DFT results

According to r2SCAN ΔSCF on r2SCAN+rVV10 geometries, a C atom (in C4H10O2Sb; bonded to 2 H, O and C; C-O 1.43 Å, C-C 1.51 Å) of the adsorbed product of the step O-H* + Sb(OEt)3 → O-Sb(OEt)2* + EtOH on silanol-terminated SiO2 (α-cristobalite, (101) face) with 4.9 single ≡Si–OH sites per nm² (surface coverage 0.61 nm⁻²) (remark: not checked against measurements; the product may have lower forms; less sure, as electrons probably drifted into a level that the hole pulls down) has a core-level C 1s binding-energy shift (relative to C bonded to 2 H, O and C in gaseous Sb(OEt)3) of -0.30 eV and a final-state (screening) part of the C 1s shift (relative to C bonded to 2 H, O and C in gaseous Sb(OEt)3) of -0.54 eV.
According to r²SCAN, the Sc_Hf-Cu_i complex in m-HfO2 (M_tot = 1 μ_B at q = +1, M_tot = 0 μ_B at q = 0) (remark: the host also self-traps holes; from an extrapolated curve; such barriers missed their lab check, and real ones can be far lower) has a classical hole-capture energy barrier from the crossing of the configuration-coordinate curves, initial charge 0 of 0.08 eV.